| Crystal | Symmetry | System | Functional | Calculated bandgap [eV] |
|---|---|---|---|---|
| GaBNSb | Pmm2 | - | SCAN | 0.0 |
| PdFeHfSi2 | I-4m2 | - | DFT-PBEsol | 0.0 |
| AgInO | P-42m | - | rev-vdW-DF2 | 0.0 |
| MoZrN2 | P-3m1 | +2% axial strain along [0001] at fixed cross-section | DFT-PBEsol | 0.0 |